Calculated properties

Cu2MgSiSe2Te2 in C2; PET-OMat-S (machine-learned potential); volume per atom: 25 Å³/atom
CuFrNaPo$_{2}$ in I-4m2; r2SCAN; density of states within about 0.2 eV of the Fermi energy: 0.639 states/eV per atom
ordered PbGe$_{0.25}$Sn$_{0.75}$ in P-43m; HSE06 (remark: without LO-TO splitting); top zone-centre optical mode: 174 cm-1
BaSrMgWO6 in F-43m; PBEsol (remark: without LO-TO splitting); top zone-centre optical mode: 833 cm-1
Cl$_{2}$LiO$_{4}$Sb$_{3}$ in Amm2, +2% biaxial strain in the (100) plane; PBE0 (remark: without LO-TO splitting); top zone-centre optical mode: 587 cm-1
PbGeSi4 in Cm; PBEsol (remark: doubtful: it relaxed to a cell whose proportions differ from the given one's by over 8%); maximum zone-centre vibrational frequency of the computational cell: 491.8 cm-1
CuMoTi$_{2}$ in P4/mmm; WC; volume per atom: 15 Å³/atom
Mo2TiTe6 in C2/m, on the lattice of Zr2TiTe6; r²SCAN+rVV10; mean NN distance: 2.752 Å; average distance from the Mo site to its 6 nearest neighbors: 2.820 Å